Simulation summary

| Formula | Symmetry | System | Functional | Remark | Result |
|---|---|---|---|---|---|
| MgCd2Zn3O6 | Pm | Hg substituting for Cd (site 1 of 2), 1 in 4 | r2SCAN meta-GGA | - | substitution energy 1.89 eV |
| tetragonal Rb2NbSeCl5 | I4mm | neutral vacancy on the niobium sublattice (VNb), 36-atom cell | vdW-DF-C09 | - | net spin magnetization integrated over the cell 1 μB; maximum local spin moment 0.469 μB |
| Sn3Si3N8 | Pm | - | MS2 | - | energy of mixing ΔE_mix (reference states: Si3N4 and Sn3N4, both in space group P63/m) 127.3 meV/atom |
| orthorhombic In2GaAl2As5 | Imm2 | - | DFT-LDA | - | calculated smallest valence-to-conduction band gap at the same k-point 0.451 eV |
| monoclinic Ga4AsSb3 | Cm | neutral vacancy on the arsenic sublattice (VAs) (site 1 of 2), 32-atom cell | HSE06 hybrid DFT | - | calculated occupied-unoccupied gap 0.000 eV |
| tetragonal Pd4Ag5 | I4/mmm | substitutional cadmium impurity at the silver site (CdAg) (next to 6 Ag and 6 Pd), 1 in 15 | r2SCAN meta-GGA | doubtful | substitution energy -0.81 eV |
| hexagonal Ta2CN | P-6m2 | substitutional phosphorus impurity at the carbon site (PC), 1 in 8 | MS-B86bl | doubtful: it includes the strain energy of another functional's geometry | substitution energy 0.39 eV |
| La2ScTe2S2 | I4/mmm | (100) surface, 7.2 Å film | r2SCAN meta-GGA | - | density of states N(E) averaged over approximately EF ± 0.2 eV 0.491 states/eV per atom |
| NbWGe2Si2 | P4mm | neutral Si vacancy (next to 1 Ge, 1 Nb, 4 Si and 4 W), 24-atom cell | DFT (PBEsol) | - | density of states N(E) averaged over approximately EF ± 0.4 eV 0.392 states/eV per atom |
| Y3PTe2 | P-3m1 | (10-10) surface, 7.1 Å film | r2SCAN meta-GGA | - | vacuum work function 3.55 eV |
| monoclinic Si3Ge2Sn | Cm | substitutional gallium impurity at the tin site (GaSn) (next to 4 Ge), 1 in 6 | r2SCAN meta-GGA | doubtful | substitution energy -0.35 eV |
| Fe6ZrGe4 | R-3m | (0001) surface, 13.1 Å film | DFT-LDA | not the ground state | vacuum work function 4.91 eV |